First-principles data

[DFT-PBEsol] CaMgZn (I4mm): electronic density of states near the Fermi level (within about 0.2 eV) = 0.512 states/eV per atom, average band velocity magnitude at E_F = 6.232 10⁵ m/s, direction-averaged ω_p = 5.607 eV, ab-plane unscreened plasma frequency = 5.614 eV, intraband plasma frequency ω_p (E ∥ c) = 5.593 eV, orientationally averaged ρλ figure of merit = 12.34 10⁻¹⁶ Ω m²
[DFT-HSE06] tetragonal MoRu₂Cu (P4/mmm, #123): electronic density of states near the Fermi level (within about 0.2 eV) = 0.341 states/eV per atom, average band velocity magnitude at E_F = 5.582 10⁵ m/s
[DFT-r2SCAN] tetragonal TaNbCu₃Al₃ (P4mm, #99), under biaxial strain of +1.5% in the (001) plane: electronic density of states near the Fermi level (within about 0.2 eV) = 0.502 states/eV per atom, strain energy = 4.233 meV atom⁻¹, average in-plane stress (σ_xx + σ_yy)/2 (tensile > 0) = 3.007 GPa
[GW (G₀W₀@PBEsol)] rock-salt ScSe: electronic density of states near the Fermi level (within about 0.2 eV) = 0.565 states/eV per atom, average band velocity magnitude at E_F = 7.203 10⁵ m/s
[DFT (LDA)] TiMo2Se6 (P3m1), -1.5% biaxial strain in the (0001) plane, other dimensions held: electronic density of states near the Fermi level (within about 0.2 eV) = 0.174 states/eV per atom, strain energy = 6.340 meV atom⁻¹, average in-plane stress (σ_xx + σ_yy)/2 (tensile > 0) = -3.489 GPa
[DFT-HSE06] hexagonal SrPdAg (P6̄m2, #187): electronic density of states near the Fermi level (within about 0.2 eV) = 0.282 states/eV per atom, average band velocity magnitude at E_F = 9.577 10⁵ m/s
[WC] orthorhombic PdNiAuIn (Pmmm, #47): electronic density of states near the Fermi level (within about 0.2 eV) = 0.280 states/eV per atom
[DFT-PBEsol] Ti3ZnGa3Ge2 (P-62m): electronic density of states near the Fermi level (within about 0.2 eV) = 0.585 states/eV per atom, G_Hill = 38.12 GPa, polycrystalline Young's modulus (Hill) = 103.3 GPa, C11 = 170.7 GPa, C12 = 115.1 GPa, C13 = 80.85 GPa